Simulation summary

* monoclinic Sn2GeSi3N8 in Cc, #9: DFT-LDA energy of mixing from Ge3Si3N8 and Sn3Si3N8 in the Cc structure -23.16 meV/atom